| crystal | functional | Ta-N bond length in the transition state (breaking bond) [Å] | r(N···H) of the newly forming bond in the transition structure [Å] | transition-state imaginary-mode wavenumber with immobile slab atoms, sign dropped [1/cm] | q_Bader(ads) at the TS [e] | ΔZPE‡ (forward) [eV] |
|---|---|---|---|---|---|---|
| reaction Ta(N(CH3)2)(NH2)* + H* → Ta(NH2)* + HN(CH3)2* on N-terminated ε-TaN(10-11) | rev-vdW-DF2 | 2.55 | 1.31 | 1060 | -0.13 | -0.02 |